amorphous In-Ga-Zn oxide (In:Ga:Zn = 2:3:1), Zn atom (bonded to 4 O; 2.28 Å from the defect) at interstitial H (charge -1; as a hydroxyl; nearest metals Zn at 2.3 Å, Zn at 2.4 Å, Ga at 2.5 Å, Ga at 2.6 Å and Zn at 2.7 Å) / LAK on r2SCAN geometries (remark: such values missed their lab check; a learned potential made the glass; metals trap two of the electrons, and in HSE06 such forms are almost never as stable as charge +1) / electric quadrupole interaction constant C_Q(⁶⁷Zn) -14.8 MHz
Ge(100)-(2×1), with one SH and one H on each dimer, and every SH on the same side of the row, band of the umbrella of CH3 bonded to Si (3 modes per cell) at the reacting site after the step S-H* + SiMe3(NMe2) → S-SiMe3* + HNMe2, 1.3 nm² cell / r2SCAN+rVV10 (remark: the product may have lower forms) / harmonic wavenumber of the lowest mode in the band 1262 cm^-1 / harmonic wave number of the uppermost mode in the band 1272 cm^-1
monoclinic ZrO2 [P21/c, monoclinic], complex formed by substitutional Ti on the Zr site and an O monovacancy, charge +1, spin 1/2, on the O site with 3 Zr at a mean 2.09 Å, about C1 symmetry, nucleus: Zr with 7 O at 2.07 to 2.31 Å, 3.34 Å from the atom with the most spin / HSE / net unpaired spin inside the atomic Voronoi polyhedron 0.003 electrons / s contribution to the site's PAW-sphere spin magnetisation 0.001 electrons / atomic d spin population ρd (PAW sphere) 0.002 electrons
I-covered Ru(0001) at a coverage of 5.3 I atoms/nm², starting from the clean surface, removal of one surface atom as Ru(g), 0.76 nm² supercell / rev-vdW-DF2//r2SCAN+rVV10 (remark: not checked against measurements; an upper bound) / lowest removal energy found among the sites, with any ligands supplied by the surface 8.68 eV
the aqueous cleavage of the Si-Si bond of SiH2(OH)-SiH3 (a cluster model of silicon) by HF2⁻ with NH4⁺, 3 further explicit waters, etchant at 1 mol/L, its parts already together, associative path / ωB97M-V/C-PCM//B3LYP-D4 (remark: this method missed its lab check; the change with temperature is unreliable; rough, as its top isn't a saddle) / log10 of the pseudo-first-order Eyring rate constant per bond in s⁻¹ at 80 °C and 1 mol/L preassociated etchant -0.2
a free-standing (110) film of 12 cation layers cut from tetragonal (P42/nmc) Hf0.5Zr0.5O2, indexed on a 3.6 × 3.6 × 5.2 Å cell, Hf and Zr in alternate planes, bare / one-shot HSE06 on r2SCAN+rVV10 orbitals and geometries (remark: this method missed its lab check; it may have no barrier to the lower form; only metastable; the k-mesh can miss a band edge) / ionisation energy from the bulk band edge (mean of both faces) 8.66 eV
hydroxylated α-cristobalite SiO2(101) (single silanols, 4.9 OH/nm²), band of the C-C stretch of CH3 bonded to C (mixed with the N-C stretch of CH2 bonded to C and N; the lower in wavenumber of 2 such; one mode per cell) at the reacting site after the step O-H* + Hf(NEtMe)4 → O-Hf(NEtMe)3* + HNEtMe, 1.6 nm² surface cell / rev-vdW-DF2 (remark: not checked against measurements; the product may have lower forms) / IR band intensity per simulation cell (electric field along the surface normal) 0.0 km/mol
wurtzite AlN [P63mc, hexagonal], complex formed by substitutional Ca on the Al site and substitutional Ge on the Al site, charge -1, spin 1/2, about C1 symmetry, nucleus: Al with 4 N at 1.83 to 1.90 Å, 3.27 Å from the atom with the most spin / r2SCAN on HSE06 geometries (remark: this charge is never the stable one; the isotropic part lacks core polarization) / isotropic ²⁷Al HFCC 27.0 MHz / b(²⁷Al) = (A∥ − A_iso)/2 2.34 MHz
unpassivated θ-TaN(0001) terminated by Ta, etch step CF4(g) → CF3 (on 3 Ta) + F (on 3 Ta) (CF4 breaking its C-F bond), 0.89 nm² supercell / transition-state theory on RPBE//r2SCAN+rVV10 (remark: not checked against measurements; a structure isn't fully relaxed; its electronic state is in doubt; the surface is metastable, as it has a lower form) / common logarithm of the reaction frequency per free site in s⁻¹ at 25 °C, gas supplied at 1 Torr -22.1 / common logarithm of the reaction frequency per free site in s⁻¹ at 250 °C, gas supplied at 1 Torr -11.2 / common logarithm of the reaction frequency per free site in s⁻¹ at 600 °C, gas supplied at 1 Torr -5.2
amorphous gallium zinc oxide with an atomic Ga:Zn ratio of 1:2, Zn atom (with a share of the trapped electrons; neighbours O at 1.93, 2.03 and 2.07 Å; nearest metal Zn at 2.40 Å; 1.83 Å from the defect) at an O vacancy (charge 0; the missing O was bonded to 1 Ga and 3 Zn; nearest metals Zn at 1.7 Å, Zn at 1.8 Å, Zn at 1.9 Å, Ga at 3.0 Å and Zn at 3.2 Å) / HSE06 ΔSCF on r2SCAN geometries (remark: not checked against measurements; a learned potential made the glass; includes a lasting rearrangement of the glass) / EB(Zn 2p) − ⟨EB(Zn 2p, defect-free film)⟩ -0.22 eV
diffusion of the interstitial O along the metastable form of the Σ5 (310)[001] symmetric tilt grain boundary in θ-CuAl2 / RPBE (remark: not checked against measurements; metastable, as the host can rebuild around the defect) / migration energy along [001] 0.71 eV / migration energy along [1-30] 1.75 eV / lowest-direction migration energy relative to bulk -0.36 eV / migration barrier in the easiest direction minus the bulk's, plus the segregation energy -0.62 eV
interstitial H near the interface of amorphous Al2O3 on amorphous Si3N4, 4.0 Å into the amorphous Si3N4 from interface 2, bonded to 1 N at charge +1, bonded to 1 N at charge -1 / r²SCAN (remark: one site in one model; shallow levels aren't counted; the H stays a proton, with its electrons on the stack's own atoms) / stable defect charge at EF − EV = 0, with EV that of a-Si3N4 1 e / most stable charge state when EF lies at the CBM of a-Si3N4 -1 e
rutile SnO2 [P42/mnm, tetragonal], substitutional Bi on the Sn site, charge 0, spin 1/2, about D2h symmetry, nucleus: Sn with 6 O at 2.06 to 2.07 Å, 4.75 Å from the atom with the most spin, mean of 4 alike / DD-PBE0 on HSE06 geometries / net unpaired spin inside the atomic Voronoi polyhedron 0.001 electrons
SnF4(001), reaction Sn* + F* + Zn(C2H5)2(g) → Sn(C2H5)* + ZnF(C2H5)(g) at a top Sn atom (originally bonded to 6 F), 1.65 nm² cell / rev-vdW-DF2//r2SCAN+rVV10 (remark: not checked against measurements) / ΔE_uptake of the ligand -1.40 eV
SiO2 on Si0.5Ge0.5(001) strained to Si, Si atom (bonded to 1 O at 1.67 Å, 1 Si at 2.38 Å and 1 Ge at 2.43 Å; 1.4 Å from the defect's centre; 0.6 Å into the Si0.5Ge0.5 from the interface) at an O vacancy (charge 0; 0.2 Å into the Si0.5Ge0.5 from the interface) in a stack / PBEsol ΔSCF on HSE06 geometries (remark: atoms' shifts narrowly missed their lab check; one small model of the interface; the alloy is an ordered stand-in; the frozen core made Si's shifts 12% too large in test molecules) / ΔBE (Si 2p, same atom, with defect minus without) -0.64 eV / contribution of initial-state effects to the silicon 2p XPS shift compared with the same atom without the defect -0.10 eV / core-hole screening contribution to the Si 2p shift with respect to the same atom in the absence of the defect -0.54 eV
BAs (F-43m) with 6.25% of the B atoms replaced by Ge (2.3×10²¹ cm⁻³), non-SOC calculation, ordered array of neutral impurities, host at its undoped r2SCAN lattice constants / TASK on r2SCAN geometries (remark: not checked against measurements) / doped-to-undoped band velocity ratio at the Fermi surface, corrected for supercell band folding 1 / Bloch spectral weight of the unfolded band at the Fermi level EF 87 % / fraction of the band's weight on germanium at the Fermi surface 9.8 % / projected weight of the undoped band on the atom to be replaced, at the Fermi surface 2.8 %
atomic N adsorbed on β-Si3N4(0001) with 6.0 Cl and 6.0 NH per nm², coverage 0.67 per nm², reacted: NCl (with Cl from the surface, on Si) / HSE06-D3//r2SCAN+rVV10 (remark: not checked against measurements; other products may be lower) / reactive adsorption energy from the gas (negative if exothermic) -1.65 eV
bixbyite Y2O3, complex formed by substitutional Ca on the Y site and substitutional Hf on the Y site, charge +1, spin 1/2, on the Y site with 6 O at a mean 2.28 Å and the Y site with 6 O at a mean 2.28 Å, about C1 symmetry, nucleus: O with 4 Y at 2.26 to 2.35 Å, 2.83 Å from the atom with the most spin / HSE / net p-electron spin within the atom's projector augmented-wave sphere 0.062 electrons
SiH2Cl2* → SiHCl2* + H* step on Si-terminated NbSi2(10-12) at a N(CH3)2 precoverage of 3.9 nm⁻², supercell area of 1.53 nm² / harmonic transition-state theory on RPBE//rev-vdW-DF2 (remark: the surface itself rearranges; the layer rearranges into a higher form than its reference, and a lower one may exist; getting through the layer probably has a higher barrier) / base-10 logarithm of the per-site reverse rate constant in s⁻¹ at 300 °C and unit coverages 12.6 / base-10 logarithm of the reaction probability per incident gas molecule at 300 °C, if not blocked by the layer -15.0
amorphous InGaZnO4 with 12.0 HCl nm⁻² adsorbed on the clean surface, 1.16 nm² supercell / r2SCAN+rVV10 (remark: a rebuilt layer, which a real surface needn't reach; one patch of a glass that a learned potential made) / E_CBM − E_vac for the slab's top half -4.14 eV
In-Ga-Zn oxide (amorphous, 2:1:2 metal atomic ratio), O atom (bonded to 2 In, 1 Ga and 1 Zn; 3.23 Å from the defect) at an O vacancy with one H 3.2 Å away (charge -1; as H on metal; the missing O was bonded to 1 In, 1 Ga and 2 Zn; the metals nearest to the vacant site are Ga at 1.5 Å, In at 1.9 Å, Zn at 2.2 Å, In at 3.0 Å and In at 3.6 Å) / r²SCAN (remark: such values missed their lab check; a learned potential made the glass; metals trap two of the electrons, and in HSE06 such forms are almost never as stable as charge +1) / C_Q(¹⁷O) 3.17 MHz / EFG tensor asymmetry 0.77
monoclinic HfO2 [P21/c, monoclinic], substitutional Sr on the Hf site, charge -1, spin 1/2, about C1 symmetry, nucleus: Hf with 7 O at 2.03 to 2.28 Å, 3.89 Å from the atom with the most spin / HSE (remark: this charge is never the stable one) / net unpaired spin inside the atomic Voronoi polyhedron 0.006 electrons / net p-electron spin within the atom's projector augmented-wave sphere 0.002 electrons / atomic d spin population ρd (PAW sphere) 0.004 electrons
6-atom manganese nucleus on the clean RuAl(110) surface, most stable structure located, not reacted with the substrate / RPBE (remark: the same calculation in r2SCAN+rVV10 missed its lab check; a larger cell may hold a lower, longer shape) / E_4 + E_2 − EN (adsorbed clusters, N the total number of atoms) 0.42 eV
atomic O on the Ni-terminated δ-Ni2Si(100) surface, axes b < a < c, 1.9 O atoms/nm², most stable site / r2SCAN+rVV10 on rescaled rev-vdW-DF2 geometries (remark: the same calculation in rev-vdW-DF2 missed its lab check on pure metals; the clean slab may be magnetic) / adsorption energy of O relative to H2O(g) − H2(g) (negative = exothermic) -0.32 eV
elementary step Al(CH3)2Cl* → Al(CH3)2* + Cl* on IrAl(110) (Al/Ir termination, CH2CHCH2 precoverage 2.9 nm⁻²), supercell area of 1.02 nm² / r2SCAN+rVV10//rev-vdW-DF2 (remark: the same calculation in rev-vdW-DF2 missed its lab check on clean surfaces' barriers; the layer rearranges into a higher form than its reference, and a lower one may exist; the clean surface's value is doubtful) / transition-state energy relative to that on the clean surface, both referenced to the gas phase 0.89 eV
the (41-53) twin boundary in WC-type WC / PBEsol + spin-orbit coupling + Landauer transport (remark: the same calculation in r2SCAN missed its lab check on pure metals' clean boundaries) / specific resistance 6.08 fΩ m² / mean electron reflectance 62.8 % / Landauer G/A 0.1034 ×10¹⁵ S/m²
Co diffusion along the coherent interface of Cu(111) with two sheets of h-BN, 1:1 lattice match, 0° rotation, strains of 0.7% and 0.7% in BN / r2SCAN+rVV10 (remark: the same calculation in r2SCAN missed its lab check; an idealized interface) / Q along [-101] (formation + migration) 1.48 eV / Q along [1-21] (formation + migration) 1.48 eV / activation energy in the easiest direction minus the bulk value -0.63 eV / difference between grain-boundary and bulk activation energies plus segregation energy (lowest-barrier direction) -0.62 eV
2H-phase WS2 (P63/mmc) with 4.17% Os-for-W substitution (dopant concentration 7.7×10²⁰ cm⁻³), bulk layered, fixed cell of the undoped crystal (r2SCAN+rVV10), periodic neutral dopants, C2v site, SOC excluded / r2SCAN on r2SCAN+rVV10 geometries (remark: not checked against measurements; the valence band edge is ill-defined) / doping-induced shift of the lowest sublevel of the split valence band edge -0.117 eV / spectral weight in the lowest-energy level arising from valence band edge splitting 78 % / doping shift ΔEv of the second-lowest-energy component of the split VB edge 0.224 eV / spectral weight (SW) of the second lowest of the levels split from the top of the valence band 18 %
Zn2SnO4 (P4122) with Hf replacing 6.25% of the Zn atoms, i.e. 1.5×10²¹ Hf atoms per cm³, periodic supercell, dopant charge state q = 0, site next to 6 O, undoped r2SCAN cell parameters, site point group 2, SOC not included / HSE06 on r2SCAN geometries (remark: not checked against measurements; another form is close in energy, and other methods may prefer it) / root-mean-square matrix element for electron scattering by dopants, multiplied by the cell volume, at wavevector transfer 0.81 Å⁻¹ and 1.69 eV from the band edge 36 eV Å³
amorphous In-Ga-Zn oxide (In:Ga:Zn = 3:1:1), O atom (neighbours In at 2.09 Å (which has 5 O), In at 2.14 Å (5 O), Zn at 2.21 Å (4 O), In at 2.21 Å (5 O); 2.48 Å from the defect) at an O vacancy with one H 2.9 Å away (charge -1; as H on metal; the missing O was bonded to 2 In, 1 Ga and 1 Zn; the metals nearest to the vacant site are Ga at 1.4 Å, In at 2.0 Å, In at 2.2 Å, Zn at 2.4 Å and Ga at 3.2 Å) / LAK ΔSCF on r2SCAN geometries (remark: not checked against measurements; a learned potential made the glass; the structure isn't a minimum in HSE06; it may ionize in a larger cell; metals trap two of the electrons, and in HSE06 such forms are almost never as stable as charge +1; without the cell's charged background, about 0.2 eV higher per unit of positive charge) / EB(O 1s) − ⟨EB(O 1s, defect-free film)⟩ -0.31 eV
4-layer stack of WSi2N4 in AbBcBbA CaAbAaC AbBcBbA BcCaCcB stacking, stacking sequence read from the bottom up, capital letters denote anions / r2SCAN+rVV10 (remark: not checked against measurements) / calculated bandgap 1.96 eV
NiSi2 [Fm-3m], dissolved Cu, rich limits set by the pure elements or spontaneous vacancies, ignoring other compounds / r²SCAN (remark: this method missed its lab check; this route is in doubt) / equilibrium activation energy Q for diffusion via Ni vacancies in the Ni-rich limit, measured from its lowest-energy site 7.27 eV / equilibrium activation energy Q for diffusion via Ni vacancies in the Si-rich limit, measured from its lowest-energy site 6.42 eV